Calculated properties

Calculations on the dissociation of WOF$_{4}$* into WOF$_{3}$* and F* on the Si-terminated (112) surface of tetragonal WSi$_{2}$ precovered with 14.5 F atoms/nm² (1.24 nm² cell) with optB88-vdW//rev-vdW-DF2 (remark: the same calculation in rev-vdW-DF2 missed its lab check on clean surfaces' barriers; the surface itself rearranges; the layer has a lower arrangement that the search missed; the layer rearranges into a higher form than its reference, and a lower one may exist; may include a further rebuilding of the surface) yield a forward barrier E$_{a}$,fwd, referenced to the adsorbed reactant of 1.98 eV. Calculations on the decomposition of surface-bound CH$_{3}$OH to surface-bound CH$_{2}$OH and H on Ru(0001) with 11.8 coadsorbed O atoms per nm² (1.02 nm² cell) with r2SCAN+rVV10//rev-vdW-DF2 (remark: the same calculation in rev-vdW-DF2 missed its lab check on clean surfaces' barriers; the barrier may be too high, as the path starts above the reactants' lowest state) yield a forward barrier E$_{a}$,fwd, referenced to the adsorbed reactant of 1.36 eV, a reverse activation barrier from the separately adsorbed products of 0.63 eV, a transition-state energy relative to the gas-phase reactant of 0.40 eV and a change in transition-state energy from the clean surface, with both energies relative to the gas of 0.67 eV. With r2SCAN+rVV10//rev-vdW-DF2, we obtain for the SiH$_{3}$Cl* → SiH$_{2}$Cl* + H* step on Si-terminated TaSi$_{2}$(10-12) at a CH$_{3}$ precoverage of 7.9 nm⁻² (1.53 nm² cell) (remark: the same calculation in rev-vdW-DF2 missed its lab check on clean surfaces' barriers; the surface itself rearranges; an adsorbed state may be short-lived; it may split as it lands; the layer has a lower arrangement that the search missed) a forward barrier E$_{a}$,fwd, referenced to the adsorbed reactant of 0.11 eV. Calculations on the reaction Rh(MeCp)(chd)* → Rh(chd)* + (MeCp)* on Rh(111) precovered with 1.3 (MeCp) per nm² (1.57 nm² cell, chd: 1,3-cyclohexadiene) with r2SCAN+rVV10//rev-vdW-DF2 (remark: the same calculation in rev-vdW-DF2 missed its lab check on clean surfaces' barriers; the saddle is mainly another motion than the bond's breaking; the slab's lower magnetic state isn't used) yield a forward barrier E$_{a}$,fwd, referenced to the adsorbed reactant of 0.56 eV. With RPBE//rev-vdW-DF2, we obtain for the cleavage of CH$_{3}$I* into CH$_{3}$* and I* on the Al/Cu-terminated (101) surface of θ-phase CuAl$_{2}$ a forward barrier E$_{a}$,fwd, referenced to the adsorbed reactant of 0.86 eV and a transition-state energy relative to the gas-phase reactant of 0.90 eV. Calculations on cyclo[CH$_{2}$CH$_{2}$CH$_{2}$CH$_{2}$CH$_{2}$CH$_{2}$]* + * → cyclo[CH$_{2}$CH$_{2}$CH$_{2}$CH$_{2}$CH$_{2}$CH]* + H* on Mo/Si-terminated MoSi$_{2}$(110) of the tetragonal polymorph with RPBE//rev-vdW-DF2 (remark: the reactant is unbound in this method, so this means little) yield a forward barrier E$_{a}$,fwd, referenced to the adsorbed reactant of 1.16 eV. With optB88-vdW//rev-vdW-DF2, we obtain for the reaction CoCp(CO)2* → Co(CO)2* + (Cp)* on Si-terminated CoSi2(111) precovered with 16.1 Si per nm² (1.49 nm² cell) (remark: the same calculation in rev-vdW-DF2 missed its lab check on clean surfaces' barriers; DFT didn't follow the whole path) a forward barrier E$_{a}$,fwd, referenced to the adsorbed reactant of 0.36 eV and a transition-state energy relative to the gas-phase reactant of -0.60 eV. Calculations on the surface reaction Ti(cyclo[CCHCHCHCH])Cl$_{3}$(ads) → TiCl$_{3}$(ads) + cyclo[CCHCHCHCH](ads) on Ti$_{5}$Si$_{3}$(0001) with Si/Ti termination with rev-vdW-DF2 (remark: this method missed its lab check; a bond is so stretched that an adsorbate may be little more than its pieces; the program warned about an electronic state) yield a forward barrier E$_{a}$,fwd, referenced to the adsorbed reactant of 0.37 eV. Calculations on H abstraction from HCOOH* forming HCOO* and H* on Ir(111) functionalized with 3.1 acac per nm² (1.61 nm² cell, acac: acetylacetonate) with optB88-vdW//rev-vdW-DF2 (remark: the same calculation in rev-vdW-DF2 missed its lab check on clean surfaces' barriers; the layer rearranges into a lower form than its reference; the layer has a lower arrangement that the search missed; counts from the reactant's rearranged layer; the top may be too high, as its layer is in a higher form than the reactant's; the search may have missed a lower arrangement of the layer) yield a forward barrier E$_{a}$,fwd, referenced to the adsorbed reactant of 0.89 eV. With rev-vdW-DF2, we obtain for the reaction Hf(CpH)(NH2)Cl2* → Hf(CpH)Cl2* + NH2* on Hf/N-terminated HfN(100) (remark: this method missed its lab check) a forward barrier E$_{a}$,fwd, referenced to the adsorbed reactant of 0.79 eV. Calculations on the reaction Ni(acac)2* → Ni(CH3C(O)CC(CH3)O)(acac)* + H* on Al/Ni-terminated NiAl(110) precovered with 4.9 C2H5 per nm² (1.64 nm² cell, acac: acetylacetonate) with optB88-vdW//rev-vdW-DF2 (remark: the same calculation in rev-vdW-DF2 missed its lab check on clean surfaces' barriers) yield a forward barrier E$_{a}$,fwd, referenced to the adsorbed reactant of 2.26 eV and a transition-state energy relative to the gas-phase reactant of 1.21 eV. Calculations on the reaction OH* → H* + O* on Si-terminated IrSi(011) (axes b < a < c) precovered with 15.3 Si per nm² (1.57 nm² cell) with rev-vdW-DF2 (remark: this method missed its lab check on clean surfaces' barriers; the barrier may be too high, as the path starts above the reactants' lowest state; the surface itself rearranges; the layer is metastable) yield a forward barrier E$_{a}$,fwd, referenced to the adsorbed reactant of 0.81 eV and a change in transition-state energy from the clean surface, with both energies relative to the gas of -0.78 eV. With rev-vdW-DF2, we obtain for the reaction Sc(Me-amd)Cp2* → Sc(Me-amd)(Cp)* + (Cp)* on Al/Sc-terminated Al3Sc(111) precovered with 3.4 C2H5 per nm² (2.03 nm² cell, Me-amd: N,N'-dimethylacetamidinate) (remark: this method missed its lab check on clean surfaces' barriers) a forward barrier E$_{a}$,fwd, referenced to the adsorbed reactant of 1.08 eV. Calculations on the reaction SiH2F* → SiH2* + F* on Si-terminated HfSi(210) (axes b < c < a) with optB88-vdW//rev-vdW-DF2 (remark: the same calculation in rev-vdW-DF2 missed its lab check) yield a forward barrier E$_{a}$,fwd, referenced to the adsorbed reactant of 0.22 eV. Calculations on the reaction SiH3N(CH3)2* → N(CH3)2* + SiH3* on Si-terminated MnP-type RhSi(011) (axes b < a < c) precovered with 7.6 Cl per nm² (1.58 nm² cell) with optB88-vdW//rev-vdW-DF2 (remark: the same calculation in rev-vdW-DF2 missed its lab check on clean surfaces' barriers; the layer rearranges into a higher form than its reference, and a lower one may exist) yield a forward barrier E$_{a}$,fwd, referenced to the adsorbed reactant of 0.52 eV. With r2SCAN+rVV10//rev-vdW-DF2, we obtain for Ni(CH$_{2}$CHCH$_{2}$)$_{2}$* → Ni(CH$_{2}$CHCH$_{2}$)(CH$_{2}$CHCH)* + H* on Si-terminated NiSi$_{2}$(111) with 7.8 H nm⁻² preadsorbed (1.15 nm² cell) (remark: the same calculation in rev-vdW-DF2 missed its lab check on clean surfaces' barriers; the layer rearranges into a higher form than its reference, and a lower one may exist; the barrier may be too high, as the path starts above the reactants' lowest state) a forward barrier E$_{a}$,fwd, referenced to the adsorbed reactant of 1.74 eV. Calculations on the elementary step CH$_{2}$NC* → CH$_{2}$* + CN* over Al/Cu-terminated η2-CuAl(001) with lattice axes ordered b < c < a with rev-vdW-DF2 (remark: this method missed its lab check) yield a forward barrier E$_{a}$,fwd, referenced to the adsorbed reactant of 1.22 eV. Calculations on the elementary step Ta(NH$_{3}$)Br$_{5}$(ad) → TaBr$_{5}$(ad) + NH$_{3}$(ad) on ε-TaN(10-11) terminated by N atoms with RPBE//rev-vdW-DF2 (remark: the path may rise further; only an estimate, as no saddle converged; a reactant or product has no intact minimum; further bonds break past the saddle; the top lies below the separated reactants or products) yield a forward barrier E$_{a}$,fwd, referenced to the adsorbed reactant of -0.17 eV. Calculations on (CH$_{3}$)$_{3}$CNH$_{2}$* → CH$_{3}$C(CH$_{2}$)(CH$_{3}$)NH$_{2}$* + H* on Mo(110), 1.1 C6H5CH3 per nm² precoverage (1.75 nm² cell) with optB88-vdW//rev-vdW-DF2 (remark: the same calculation in rev-vdW-DF2 missed its lab check on clean surfaces' barriers) yield a forward barrier E$_{a}$,fwd, referenced to the adsorbed reactant of 0.76 eV. Calculations on the reaction SiHBr* → SiH* + Br* on Si-terminated Mo5Si3(110) with optB88-vdW//rev-vdW-DF2 (remark: the same calculation in rev-vdW-DF2 missed its lab check) yield a forward barrier E$_{a}$,fwd, referenced to the adsorbed reactant of 0.55 eV. With RPBE//rev-vdW-DF2, we obtain for the reaction SiH3CH3* → SiH2CH3* + H* on Co/Si-terminated CoSi(100) precovered with 3.2 Me-amd per nm² (1.56 nm² cell, Me-amd: N,N'-dimethylacetamidinate) (remark: it may split as it lands; the layer has a lower arrangement that the search missed; the reactant is unbound in this method, so this means little) a forward barrier E$_{a}$,fwd, referenced to the adsorbed reactant of 0.78 eV. Calculations on AlH$_{3}$F* → AlH$_{3}$* + F* on Al/Ru-terminated RuAl(110) with optB88-vdW//rev-vdW-DF2 (remark: the same calculation in rev-vdW-DF2 missed its lab check; the top lies below the separated reactants or products) yield a forward barrier E$_{a}$,fwd, referenced to the adsorbed reactant of 0.48 eV. With r2SCAN+rVV10//rev-vdW-DF2, we obtain for the reaction Ni(CH2CHCH2)(Cp)* → Ni(cyclo[CCHCHCHCH])(CH2CHCH2)* + H* on Ni-terminated δ-Ni2Si(100) (axes b < a < c) precovered with 3.8 Cl per nm² (1.05 nm² cell) (remark: the same calculation in rev-vdW-DF2 missed its lab check on clean surfaces' barriers; the layer rearranges into a higher form than its reference, and a lower one may exist) a forward barrier E$_{a}$,fwd, referenced to the adsorbed reactant of 1.29 eV and a transition-state energy relative to the gas-phase reactant of -1.44 eV. Calculations on SiBrN(CH$_{3}$)$_{2}$(ads) → SiN(CH$_{3}$)$_{2}$(ads) + Br(ads) on C54-TiSi$_{2}$(131) (Si/Ti termination, a < b < c) with rev-vdW-DF2 (remark: this method missed its lab check; a pose with a barely broken bond is lower; an earlier saddle may be higher) yield a forward barrier E$_{a}$,fwd, referenced to the adsorbed reactant of 0.28 eV. With rev-vdW-DF2, we obtain for MoCl$_{5}$* dissociation into MoCl$_{4}$* and Cl* on Si-terminated Mo$_{3}$Si(110) with 17.7 preadsorbed Mo atoms per nm² (1.35 nm² cell) (remark: this method missed its lab check on clean surfaces' barriers; an adsorbed state may be short-lived; it may split as it lands; a reactant or product has no intact minimum; further bonds break past the saddle) a forward barrier E$_{a}$,fwd, referenced to the adsorbed reactant of 0.06 eV. Calculations on SiCl$_{4}$* dissociation into SiCl$_{3}$* and Cl* on Si-terminated NbSi$_{2}$(10-12) with 16.3 preadsorbed F atoms per nm² (1.53 nm² cell) with rev-vdW-DF2 (remark: this method missed its lab check on clean surfaces' barriers; the surface itself rearranges; the layer rearranges into a lower form than its reference; the layer has a lower arrangement that the search missed; the barrier may be too high, as the path starts above the reactants' lowest state; counts from the reactant's rearranged layer; the top may be too high, as its layer is in a higher form than the reactant's; may include a further rebuilding of the surface) yield a forward barrier E$_{a}$,fwd, referenced to the adsorbed reactant of 3.37 eV. Calculations on the reaction Al(CH3)2Cl* → Al(CH3)Cl* + CH3* on Al-terminated Al3Ta(110) precovered with 17.2 Al per nm² (1.4 nm² cell) with RPBE//rev-vdW-DF2 yield a forward barrier E$_{a}$,fwd, referenced to the adsorbed reactant of 0.43 eV and a transition-state energy relative to the gas-phase reactant of 0.25 eV. Calculations on the reaction Ti(CH3CH(CH3)O)2* → TiO(CH3CH(CH3)O)* + CH3CHCH3* on N/Ti-terminated TiN(100) with rev-vdW-DF2 (remark: this method missed its lab check; the barrier may be too low, as DFT didn't follow the whole path) yield a forward barrier E$_{a}$,fwd, referenced to the adsorbed reactant of 1.26 eV. With rev-vdW-DF2, we obtain for cyclo[C(CH)CCHCHCH]* ⟶ cyclo[C(CH)CCCHCH]* + H* on Ni$_{2}$Al$_{3}$(10-11) with Al termination (remark: this method missed its lab check) a forward barrier E$_{a}$,fwd, referenced to the adsorbed reactant of 1.27 eV. With RPBE//rev-vdW-DF2, we obtain for the reaction TiCl* → Ti* + Cl* on Al-terminated Al3Ti(110) precovered with 10.7 C per nm² (1.4 nm² cell) (remark: the surface itself rearranges; an adsorbed state may be short-lived; the layer has a lower arrangement that the search missed; may include a further rebuilding of the surface) a forward barrier E$_{a}$,fwd, referenced to the adsorbed reactant of 0.21 eV. With rev-vdW-DF2, we obtain for the surface reaction HN(CH$_{3}$)$_{2}$_ads → N(CH$_{3}$)$_{2}$_ads + H_ads on NiSi(010) terminated by both Ni and Si atoms (axis convention b < a < c) (remark: this method missed its lab check) a forward barrier E$_{a}$,fwd, referenced to the adsorbed reactant of 0.60 eV and a transition-state energy relative to the gas-phase reactant of -0.85 eV. Calculations on ZrBr$_{2}$(ads) → ZrBr(ads) + Br(ads) on Al-terminated D023-ZrAl$_{3}$(110) with optB88-vdW//rev-vdW-DF2 (remark: the same calculation in rev-vdW-DF2 missed its lab check; the saddle has no imaginary mode on a rigid slab) yield a forward barrier E$_{a}$,fwd, referenced to the adsorbed reactant of 0.59 eV.